Computed values

| compound | case | method | remark | result |
|---|---|---|---|---|
| freestanding (-111)-oriented monoclinic Hf0.5Zr0.5O2 (P21/c) thin film with a thickness of 6 cation layers | Hf–Zr alternating planes, no adsorbates, 1 Ca_Hf + 1 V_O / 44 Å², dopants in cation layer 2 counted from the surface | r2SCAN+rVV10 | not checked against measurements; includes a move of the O vacancy to the surface; the k-mesh can miss a band edge | ionisation energy (face near the dopants) 6.09 eV; ionisation energy (far face) 6.82 eV; electron affinity (face near the dopants) 2.33 eV; electron affinity (far face) 3.07 eV; computed band gap (counting any surface states) 3.8 eV |
| free-standing (0001) La2O3 slab (hexagonal, P-3m1) comprising 6 cation layers | indexed on a 3.9 × 3.9 × 6.1 Å cell, 2×2 cell, bare, doped with 1 Si for La and 1 N for O per 53 Å² cell, dopants in the outermost cation layer | r2SCAN+rVV10 | not checked against measurements; includes a lasting rearrangement of the host; the k-mesh can miss a band edge | ionisation energy (face near the dopants) 3.99 eV; ionisation energy (far face) 4.45 eV; electron affinity (face near the dopants) 1.32 eV; electron affinity (far face) 1.78 eV; computed band gap (counting any surface states) 2.7 eV |
| free-standing α-Al2O3 in the corundum structure (R-3c, (0001) slab, thickness = 7 cation layers) | Miller-indexed on a 4.8 × 4.8 × 13.0 Å cell, 2×2 surface supercell, no adsorbates, 1 Ga replacing Al per 78 Å² cell in the first subsurface cation layer | r2SCAN+rVV10 | not checked against measurements; the k-mesh can miss a band edge | ionisation energy (face near the dopants) 6.63 eV; ionisation energy (far face) 6.65 eV; electron affinity (face near the dopants) 1.30 eV; electron affinity (far face) 1.32 eV; computed band gap (counting any surface states) 5.3 eV |
| freestanding (001)-oriented monoclinic Hf0.5Zr0.5O2 (P21/c) thin film with a thickness of 6 cation layers | cations ordered in alternating Hf and Zr planes, 3 H2O per surface, in-plane cell area 27 Å² | r2SCAN+rVV10 | the same calculation in HSE06 missed its lab check; some molecules are loosely bound and turn easily; sensitive to the arrangement of H; the k-mesh can miss a band edge | ionisation energy (from the bulk band edge, face with the higher vacuum level) 7.12 eV |
| freestanding (0001)-oriented film of wurtzite AlN (P63mc, 2 cation layers thick) | cell: 2×2, cell area: 33 Å², adsorbates per cell: 3 × (F⁻ on positive face + H⁺ on negative face) | HSE06 on r2SCAN+rVV10 geometries | not checked against measurements; sensitive to the arrangement of H; the k-mesh can miss a band edge | ionisation energy (polarization's positive face) 7.67 eV; electron affinity (polarization's positive face) 3.92 eV; electron affinity (polarization's negative face) 0.72 eV |
| a free-standing (110) film of 10 cation layers cut from rock salt (Fm-3m) ZnO | 2×2 cell, with 3 H2O taken up on each face per 51 Å² cell | r2SCAN+rVV10 | not checked against measurements; sensitive to the arrangement of H; the k-mesh can miss a band edge | ionisation energy (mean of both faces) 4.55 eV; electron affinity (mean of both faces) 2.72 eV; computed band gap (counting any surface states) 1.8 eV |
| a free-standing (-111) film of 6 cation layers cut from monoclinic (P21/c) Hf0.5Zr0.5O2 | Hf and Zr in alternate planes, bare, doped with 2 Ga for Hf and 1 O vacancy per 44 Å² cell, dopants in the middle layers | r2SCAN+rVV10 | not checked against measurements; the k-mesh can miss a band edge | ionisation energy (face with the higher vacuum level) 6.92 eV; ionisation energy (face with the lower vacuum level) 6.80 eV; electron affinity (face with the higher vacuum level) 3.11 eV; electron affinity (face with the lower vacuum level) 3.00 eV; computed band gap (counting any surface states) 3.8 eV |
| freestanding (001)-oriented monoclinic ZrO2 (P21/c) thin film with a thickness of 6 cation layers | unpassivated slab, 2×1 in-plane supercell, 1 Si in place of Zr per 54 Å², dopants in the outermost cation plane | one-shot HSE06 on r2SCAN+rVV10 orbitals and geometries | not checked against measurements; the k-mesh can miss a band edge | ionisation energy (face near the dopants) 8.62 eV; ionisation energy (far face) 8.86 eV; electron affinity (face near the dopants) 3.13 eV; electron affinity (far face) 3.37 eV; computed band gap (counting any surface states) 5.5 eV |
| free-standing (0001) La2O3 slab (hexagonal, P-3m1) comprising 4 cation layers | indices based on a 3.9 × 3.9 × 6.1 Å unit cell, 2×2 supercell, coverage of 1 H2O per 53 Å² on each side | HSE06 on r2SCAN+rVV10 geometries | this method missed its lab check; it may have no barrier to the lower form; sensitive to the arrangement of H; only metastable; the k-mesh can miss a band edge | ionisation energy (from the bulk band edge, mean of both faces) 5.69 eV |
| freestanding (001)-oriented monoclinic HfO2 (P21/c) thin film with a thickness of 6 cation layers | (2×1) slab cell, clean, 1 La-for-Hf and 1 F-for-O substitutions per 53 Å² surface unit cell, dopants in the subsurface cation layer (second from the surface) | r2SCAN+rVV10 | not checked against measurements; includes a lasting rearrangement of the host; the k-mesh can miss a band edge | ionisation energy (face near the dopants) 7.49 eV; ionisation energy (far face) 7.25 eV; electron affinity (face near the dopants) 3.46 eV; electron affinity (far face) 3.22 eV; computed band gap (counting any surface states) 4.0 eV |
| vacuum-separated ZrO2 (101) slab containing 6 cation planes and constructed from the tetragonal structure (space group P42/nmc) | indexed on a 3.6 × 3.6 × 5.2 Å cell, with 2 H2O taken up on each face, doped with 2 Al for Zr and 1 O vacancy per 45 Å² cell, dopants in the outermost cation layer | one-shot HSE06 on r2SCAN+rVV10 orbitals and geometries | not checked against measurements; includes a lasting rearrangement of the host; sensitive to the arrangement of H; the k-mesh can miss a band edge | ionisation energy (face near the dopants) 7.89 eV; ionisation energy (far face) 7.67 eV; electron affinity (face near the dopants) 2.03 eV; electron affinity (far face) 1.81 eV; computed band gap (counting any surface states) 5.9 eV |
| vacuum-separated ZrO2 (101) slab containing 6 cation planes and constructed from the tetragonal structure (space group P42/nmc) | (hkl) on the 3.6 × 3.6 × 5.2 Å cell, 2 H2O taken up per face, 2 Gd replacing Zr plus 1 O vacancy per 45 Å² in-plane cell, dopants in the mid-film layers | one-shot HSE06 on r2SCAN+rVV10 orbitals and geometries | not checked against measurements; sensitive to the arrangement of H; the k-mesh can miss a band edge; 4f levels left out | ionisation energy (face with the higher vacuum level) 7.69 eV; ionisation energy (face with the lower vacuum level) 7.30 eV; electron affinity (face with the higher vacuum level) 2.22 eV; electron affinity (face with the lower vacuum level) 1.84 eV; computed band gap (counting any surface states) 5.5 eV |